Simulation summary

* tetragonal PbTiO3 (P4mm), Re on Ti's site: DD-RSH-CAM distance from the Re atom to its nearest neighbour, O (charge +3) 1.70 Å, displacement of the Re atom from the lattice site (charge +3) 0.25 Å, distance from the Re atom to its nearest neighbour, O (charge +2) 1.68 Å, displacement of the Re atom from the lattice site (charge +2) 0.23 Å, distance from the Re atom to its nearest neighbour, O (charge +1) 1.77 Å, displacement of the Re atom from the lattice site (charge +1) 0.26 Å
* C-type Sc2O3, Re_Sc, substitutional site 8a, coordination number 6 with O ligands, mean bond length at the site 2.12 Å: DD-RSH-CAM distance from the Re atom to its nearest neighbour, O (charge -2) 2.24 Å, displacement of the Re atom from the lattice site (charge -2) 0.21 Å